First-principles data

GGA-PBEsol run on CsAgAsCl6 (C2), +1% uniaxial strain along [001], other dimensions held finished: total energy per atom referenced to zero strain = 0.162 meV per atom, uniaxial normal stress (compression negative) = 0.132 GPa